Computed values

Compound  Space group  Case  Functional  Result
Ba2TiSnO6  Fm-3m, No. 225  neutral H at an interstitial site, calculated in a cell of 40 atoms  DFT (r2SCAN)  net spin moment of the cell 1 μB; largest spin moment on one atom 0.544 μB
InGa2N2As  P3m1  neutral Ga vacancy (next to 1 N), 24-atom cell  DFT (r2SCAN)  largest shift of a host atom 0.377 Å